formula & symmetry & functional & volume [Å³ per atom] \\
\hline
KSn₂Cl₅ & I4/mcm & r²SCAN & 28.3 \\
GeBi2Sb2Te7 & P3m1 & rVV10 & 33.9 \\